First-principles data

Formula	System	Functional	Remark	Ti 2p3/2 chemical shift referenced to the substrate's own Ti 2p3/2 line [eV]
bare (100) face of TiN	surface Ti atom (bonded to 5 N, and to O of the adsorbate; 0.1 Å below the adsorbate-free surface's top heavy atom; one of 3 alike) beside intact adsorbed tricarbonyl(1,3-cyclohexadiene)ruthenium, θ = 0.86 nm⁻²	RPBE ΔSCF on r2SCAN+rVV10 geometries	its lab check passed, but had no case like this	0.14
clean anatase-TiO2(101) slab	surface Ti atom (bonded to 4 O, and to 2 F of the adsorbate; 0.6 Å below the adsorbate-free surface's top heavy atom) beside reacted F2 (split into 2 × F (on Ti)), θ = 0.86 nm⁻²	HSE06 ΔSCF on r2SCAN+rVV10 geometries	its lab check passed, but had no case like this; other products may be lower; less sure, as electrons probably drifted into a level that the hole pulls down; less sure for a transition metal in a compound	0.65
clean C54 TiSi2(001) surface	surface Ti atom (bonded to 7 Si, and to C of the adsorbate; 0.1 Å above the adsorbate-free surface's top heavy atom) beside intact adsorbed AlMe3, θ = 0.64 nm⁻²	RPBE ΔSCF on r2SCAN+rVV10 geometries	its lab check passed, but had no case like this; the thin slab distorts; the surface is metastable, as it has a lower form; a bond of the surface opens	0.67